Computed values

Si5 Sn1 (Imm2, orthorhombic), -1.5% uniaxial strain parallel to [001]
functional: PBEsol
remark: doubtful: the gap is so narrow that the bands may be crossed or inverted
computed bandgap energy: 0.14 eV

Mg1 Sn1 Te2 (R-3m, rhombohedral)
functional: LDA
computed bandgap energy: 0.00 eV

Hf1 O3 Y2 (I4/mmm, tetragonal)
functional: HISS
computed bandgap energy: 0.00 eV

Hf1 S4 Se4 Sn3 (P3m1, trigonal)
functional: DD-r²SCANH
computed bandgap energy: 1.28 eV

Ta2Si (I4/mcm), +2.4% uniaxial strain along [100]
functional: HSE06
computed bandgap energy: 0.00 eV
observed: unstrained Ta2Si (I4/mcm): band gap 0 eV (metallic, no gap)

Al3 Ca2 Ga1 Te8 (Pm, monoclinic)
functional: DD-r²SCANH
computed bandgap energy: 2.01 eV

LaIrGa5 (P4/mmm)
functional: HSE06
computed bandgap energy: 0.00 eV

Ag2 Ni1 O4 Pd1 (P2/m, monoclinic), (001) in-plane biaxial strain of +1%
functional: r²SCAN+rVV10
computed bandgap energy: 0.15 eV

CaHgSe2 (R-3m)
functional: HSE06
computed bandgap energy: 1.35 eV

HfPdAgAl (F-43m), at 10 GPa
functional: HSE06
computed bandgap energy: 0.00 eV

Nb1 Ru1 Ta1 (I4mm, tetragonal)
functional: HSE06
computed bandgap energy: 0.00 eV

Al1 Ba1 Ca1 Cu1 (R3m, rhombohedral), same cell size and shape as BaCaCuGa
functional: LDA
computed bandgap energy: 0.00 eV